DFT results

Sb3AsTe6 (10-2) [P21/m, no. 11] by r2SCAN+D4 => specific surface energy 0.1 J m-2
Cu2CdSnSeS3 (001) [Cm, no. 8] by r²SCAN (remark: may be polar) => specific surface energy 0.9 J m-2
Zn2TiO4 (310) [Pnma, no. 62] by r²SCAN => specific surface energy 0.8 J m-2
Hf3Sn (001) [I4/mmm, no. 139] by r2SCAN+rVV10 => specific surface energy 1.9 J m-2
η2-CuAl (31-2) by r²SCAN => specific surface energy 1.4 J m-2
pyrochlore Lu2V2O7 (211) [Fd-3m, no. 227] by r2SCAN+U => specific surface energy 1.5 J m-2
TiNbRu2 (110) [Fm-3m, no. 225] by r2SCAN+rVV10 => specific surface energy 2.5 J m-2
VMo [Cmmm], (201) surface by r²SCAN => specific surface energy 3.2 J m-2
Pd2Se (301) [Pnma, no. 62] by r²SCAN => specific surface energy 0.6 J m-2
Rh6CuIn3Ga2 (132) [Cmmm, no. 65] by r²SCAN => specific surface energy 1.6 J m-2
TiSnO3 (130) [I4/m, no. 87] by r²SCAN => specific surface energy 0.3 J m-2
Ag2ZnGeTeS3 (111) [Cm, no. 8] by r²SCAN => specific surface energy 0.4 J m-2